First-principles data

Calculations on Mn₃Ga₂Si (Cmmm, orthorhombic) with r²SCAN+rVV10 yield a density of states within about 0.2 eV of the Fermi level of 0.408 states/eV per atom, a spin polarisation near the Fermi level of -21.75 % and a largest spin moment on one atom of 2.761 μB.

With HSEsol, we obtain for NbMoC₂ (P-6m2, hexagonal) a density of states within about 0.2 eV of the Fermi level of 0.375 states/eV per atom, a mean Fermi velocity of 4.579 10⁵ m/s, a shear modulus (Hill average) of 185.4 GPa, a Young's modulus (Hill average) of 473.1 GPa, an elastic constant C11 of 572.1 GPa and an elastic constant C12 of 258.5 GPa.

With r²SCAN-L, we obtain for W₂CoPt (Pmmm, orthorhombic) (lattice parameters set to W₂IrPt values) a density of states within about 0.2 eV of the Fermi level of 0.691 states/eV per atom, a mean Fermi velocity of 3.844 10⁵ m/s, a spin polarisation near the Fermi level of 11.38 % and a largest spin moment on one atom of 0.970 μB.

Calculations on V₆PdPt (Pm-3, cubic) with DFT-PBEsol yield a density of states within about 0.2 eV of the Fermi level of 1.473 states/eV per atom.

Calculations on Ni₅MgAs (P4/mmm, tetragonal) with DFT-r2SCAN yield a density of states within about 0.2 eV of the Fermi level of 0.854 states/eV per atom.

Calculations on ScHfAu₄ (C2/m, monoclinic) with AM05 yield a density of states within about 0.2 eV of the Fermi level of 0.227 states/eV per atom.

With DFT-PBEsol, we obtain for Pd₃Co₅ (Pmm2, orthorhombic) a density of states within about 0.2 eV of the Fermi level of 0.867 states/eV per atom, a spin polarisation near the Fermi level of -68.76 % and a largest spin moment on one atom of 1.862 μB.

With DFT-PBEsol, we obtain for TiCo₂NiSi₅ (P3m1, trigonal) a density of states within about 0.2 eV of the Fermi level of 0.428 states/eV per atom.

Calculations on Cr₂NbWN₄ (P3m1, trigonal) with MN15-L yield a density of states within about 0.2 eV of the Fermi level of 0.357 states/eV per atom.

Calculations on EuPtGe₃ (I4mm, tetragonal) with DFT-PBEsol (remark: doubtful: the average over energy may be far from the value at the Fermi level itself, and can even change the other way) yield a density of states within about 0.2 eV of the Fermi level of 0.788 states/eV per atom and a spin polarisation near the Fermi level of 59.08 %.

With rev-vdW-DF2, we obtain for Zr₆AlGaP (P-6, hexagonal) a density of states within about 0.2 eV of the Fermi level of 0.983 states/eV per atom.

With DFT-HSE06, we obtain for TiCoCuNi (F-43m, cubic) (remark: doubtful: a missing or small moment may come from starting with too little spin, or none) a density of states within about 0.2 eV of the Fermi level of 0.608 states/eV per atom and a mean Fermi velocity of 2.614 10⁵ m/s.

With DFT-r2SCAN, we obtain for YB (Cmcm, orthorhombic) a density of states within about 0.2 eV of the Fermi level of 0.610 states/eV per atom and a mean Fermi velocity of 4.362 10⁵ m/s.

Calculations on GaS (P63/mmc) (started as NiAs type) with DFT-PBEsol (remark: doubtful) yield a density of states within about 0.2 eV of the Fermi level of 0.295 states/eV per atom and an energy relative to the Pnnm structure of 190.1 meV/atom.

Calculations on ordered Ta₀.₅Nb₀.₅W₃ (Cmmm, orthorhombic) with DFT-r2SCAN (remark: doubtful) yield a density of states within about 0.2 eV of the Fermi level of 0.298 states/eV per atom.

Calculations on VRuNiPt (Pmmm, orthorhombic) with AM05 yield a density of states within about 0.2 eV of the Fermi level of 0.951 states/eV per atom and a mean Fermi velocity of 2.709 10⁵ m/s.